Within phonons alone in r2SCAN, at 300 K, C54 TiGe2 is found to have a conduction-electron mean free path at 300 K calculated with r2SCAN plus any correction for spin-orbit interaction of 11.0 nm and a phonon-limited electrical resistivity at 300 K of 14.09 uOhm cm. Measurements on it find a resistivity of 20 μΩ cm. ScGeO (space group P4/nmm) was studied in phonons alone in r2SCAN, at 300 K, where its conduction-electron mean free path at 300 K calculated with r2SCAN plus any correction for spin-orbit interaction equals 11.1 nm and its phonon contribution to the electrical resistivity at 300 K at the r2SCAN level, with any spin-orbit coupling (SOC) correction included equals 12.82 uOhm cm. ZnTi3N2 (space group P63/mmc) was studied in phonons alone in r2SCAN, at 300 K, where its conduction-electron mean free path at 300 K calculated with r2SCAN plus any correction for spin-orbit interaction equals 5.6 nm and its phonon contribution to the electrical resistivity at 300 K at the r2SCAN level, with any spin-orbit coupling (SOC) correction included equals 49.89 uOhm cm. Within the Boltzmann equation for a metal (on r2SCAN's electron-phonon coupling, with PBEsol's spin-orbit correction), ZrTaB4 (space group Immm) is found to have a conduction-electron mean free path at 300 K calculated with r2SCAN plus any correction for spin-orbit interaction of 13.1 nm, a phonon-limited electrical resistivity at 300 K of 7.52 uOhm cm, a ρ(300 K) for 8 nm × 8 nm wire (r2SCAN, SOC-corrected where applicable) of 17.8 uOhm cm, a Drude momentum relaxation time of electrons at 300 K in r2SCAN, with any spin-orbit coupling correction included of 12.9 fs, a maximum-to-minimum directional resistivity ratio from r2SCAN with any spin-orbit coupling correction of 1.20 and a minimum over directions of the phonon-limited resistivity ρ at 300 K (r2SCAN, with SOC correction if any) of 6.85 uOhm cm. Sc2ZnB6 (space group Cmmm) was studied in phonons alone in r2SCAN, at 300 K, where its conduction-electron mean free path at 300 K calculated with r2SCAN plus any correction for spin-orbit interaction equals 13.6 nm and its phonon-limited electrical resistivity at 300 K equals 14.87 uOhm cm. Within phonons alone in r2SCAN, at 300 K, body-centered cubic Mo is found to have a conduction-electron mean free path at 300 K calculated with r2SCAN plus any correction for spin-orbit interaction of 13.1 nm and a phonon contribution to the electrical resistivity at 300 K at the r2SCAN level, with any spin-orbit coupling (SOC) correction included of 5.47 uOhm cm. Within phonons alone in r2SCAN, at 300 K, C49 TiSi2 (space group Cmcm) is found to have a conduction-electron mean free path at 300 K calculated with r2SCAN plus any correction for spin-orbit interaction of 14.2 nm and a phonon contribution to the electrical resistivity at 300 K at the r2SCAN level, with any spin-orbit coupling (SOC) correction included of 17.04 uOhm cm. CaCu2Al (space group R-3m) was studied in phonons alone in r2SCAN, at 300 K, where its conduction-electron mean free path at 300 K calculated with r2SCAN plus any correction for spin-orbit interaction equals 16.5 nm and its phonon-limited electrical resistivity at 300 K equals 6.60 uOhm cm.